Calculated properties

## surface-aminated monoclinic HfO₂(001) with 3.8 × 10¹⁴ bridging NH₂/cm² and 3.8 × 10¹⁴ bridging OH/cm², after adsorption of 3.8 × 10¹⁴ HCl/cm², surface unit cell of 1.05 nm²
r2SCAN+rVV10 results
remark: a rebuilt layer, which a real surface needn't reach; the starting surface has a lower form
⟨q_Bader⟩, added Cl, CN_Hf = 2: -0.72 e
d_Cl-Hf (avg.), added Cl bound to 2 Hf: 2.684 angstrom

## AlN(10-10), with one OH on each top Al and one H on each top N, after replacing 1.1 OH per nm² by Cl, surface unit cell of 0.93 nm²
r2SCAN+rVV10 results
remark: the starting surface has a lower form
⟨q_Bader⟩, added Cl, CN_Al = 1: -0.83 e
d_Cl-Al (avg.), added Cl bound to 1 Al: 2.157 angstrom

## HF-exposed β-Si₃N₄(0001) with 6.0 NH₂/nm² and 6.0 NH/nm², after 4.0 HF/nm² had adsorbed, surface unit cell of 1.50 nm²
r2SCAN+rVV10 results
mean Bader charge (added F held by hydrogen bonds alone): -0.81 e

## Cu(110) slab, initially bare, with H surface coverage of 22.3 atoms per square nanometre, surface unit cell of 0.72 nm²
r2SCAN+rVV10 results
⟨q_Bader⟩, added H, CN_Cu = 4: -0.25 e
d_H-Cu (avg.), added H bound to 4 Cu: 1.756 angstrom

## initially bare Si0.5Ge0.5(100), with buckled dimers (p(2×2)), after adsorbing 8.2 F per nm², 1.23 nm² cell
r2SCAN+rVV10 results
remark: a rebuilt layer, which a real surface needn't reach; one random arrangement of the alloy
⟨q_Bader⟩, added F, CN_Si = 1: -0.87 e
d_F-Si (avg.), added F bound to 1 Si: 1.589 angstrom